hybrid DFT (HSE06) run on KGdTe2 (R-3m), ε = +1.6% along [0001], all other strain components zero finished: lowest q = 0 optical phonon frequency ν_opt (minus sign if imaginary) = 79.85 cm-1
rVV10 run on Mg2ScAl (P4/mmm) finished: lowest q = 0 optical phonon frequency ν_opt (minus sign if imaginary) = 190.1 cm-1